The (100) surface of Mg2Ir2Al (Immm, no. 71) (7.8 Å film) was studied in r2SCAN meta-GGA, where its surface formation energy equals 1.91 J m⁻². Within DFT (PBEsol), Sr2Rh3Sb4 (Fmmm, no. 69) is found to have a formation energy of -0.63 eV/atom. Within HSE06 hybrid DFT, Mo substituting for Ru in RuN2 (Pnnm) (1 in 8) (remark: doubtful: it includes the strain energy of another functional's geometry) is found to have a substitution energy E_sub of -0.40 eV. Within HSEsol, the (110) surface of Ta3Ni2 (I4/mmm, no. 139) (4.5 Å film) is found to have a computed electronic band gap of 0.00 eV. Within DFT (PBEsol), the (10-10) surface of BaCa6 (R-3, no. 148) (9.5 Å film) is found to have an average DOS within approximately ±0.2 eV of the Fermi level of 1.629 states/eV per atom. Within vdW-DF3-opt1, Sr4SSe3 (P2/c) is found to have a computed electronic band gap of 2.19 eV. Heusler TiCo2Al was studied in PBEsol+DMFT, where its maximum dynamically screened moment of a d shell in the paramagnetic state equals 0.359 μ_B and its largest instantaneous d-shell magnetic moment equals 1.583 μ_B. Within MACE-MPA-0+D3(BJ) (machine-learned potential), CdHg2S3 (Cc, no. 9) is found to have a Debye temperature derived from elastic moduli of 159.6 K. Within r2SCAN+D3(BJ), N2SI2 (P21/c) is found to have a formation energy of 0.47 eV/atom. Within DFT (PBEsol), Au_Cu[0] (4-fold site) in Ba2AuCu3As4 (P-4m2, no. 115) (40-atom cell) is found to have an average DOS within approximately ±0.4 eV of the Fermi level of 0.363 states/eV per atom. Nb_Ta (site 1 of 2) in TiTa2WN4 (P3m1, no. 156) (1 in 8) was studied in r2SCAN meta-GGA, where its average DOS within approximately ±0.4 eV of the Fermi level equals 0.242 states/eV per atom. Within SevenNet-0 (machine-learned potential), Cd2YAg (Imm2, no. 44) is found to have an incompressibility of 62 GPa. Within DFT (PBEsol), H_i[0] in Pb2CdSe2Te (P-3m1, no. 164) (24-atom cell, from the pure elements) is found to have a defect formation enthalpy ΔHf of 1.18 eV. Within SOGGA, a neutral O vacancy (site 5 of 7) in MgZn6O7 (R3m) (42-atom cell) is found to have a computed largest energy gap near the Fermi level of 0.949 eV and a computed E_LUMO − E_HOMO of 0.949 eV. Within N12, Sr3CaAl4O10 (P1) (remark: doubtful: it includes the strain energy of another functional's geometry) is found to have an energy of mixing ΔE_mix (reference states: Ca2Al2O5 and Sr2Al2O5, both in space group Ima2) of 3.348 meV atom⁻¹. Within rMS-RPBEl, the (11-20) surface of CaNiSi2 (P63/mmc) (7.7 Å film) is found to have an average DOS within approximately ±0.2 eV of the Fermi level of 0.399 states/eV per atom. A neutral Al vacancy (next to 9 Al and 3 Cu) in CoCuAl3 (R3m) (35-atom cell, from the pure elements) was studied in HSE06 hybrid DFT (remark: doubtful: it includes the strain energy of another functional's geometry), where its defect formation enthalpy ΔHf equals 0.87 eV. Within DFT (PBEsol), V2Ru3Ge2 (R3m, no. 160) is found to have a stiffness matrix element C33 of 351.7 GPa, a stiffness matrix element C44 of 73.47 GPa, a Voigt-Reuss-Hill Poisson ratio ν_VRH of 0.336, a longitudinal wave speed cL in a polycrystal of 6.140 km/s, a shear sound speed (polycrystalline) of 3.053 km/s and a Debye temperature derived from elastic moduli of 420.6 K. As_Si in stishovite (SiO2) (P4_2/mnm, no. 136) (1 in 8) was studied in DFT (PBEsol), where its substitution energy E_sub equals 6.78 eV. Va_Sb[0] (site 2 of 2) in La8Sb5Te (I-4, no. 82) (28-atom cell, from the pure elements) was studied in r2SCAN meta-GGA, where its defect formation enthalpy ΔHf equals 4.16 eV. Within DFT (PBEsol), the (110) surface of La3Pd2Au3 (Cmcm) (7.7 Å film) is found to have an electron work function of 3.21 eV. Within r2SCAN meta-GGA, Zr substituting for Ti (13-fold site) in Ti4In2C (I41/amd) (1 in 16) is found to have a lattice parameter a of 4.211 Å, a unit-cell parameter c of 26.10 Å, a mean distance between the dopant and the closest atom of 2.281 Å and a per-atom volume change ΔV/V0 of 1.445 %. The (110) surface of HfMnIr2 (Fm-3m) (8.9 Å film) was studied in r2SCAN+rVV10, where its average DOS within approximately ±0.2 eV of the Fermi level equals 0.546 states/eV per atom, its spin polarization near the Fermi level equals -1.83 % and its maximum site-projected spin moment equals 4.215 μ_B. The (100) surface of SrCl4 (P-1) (15.3 Å film) was studied in TASK, where its ionization energy equals 7.73 eV.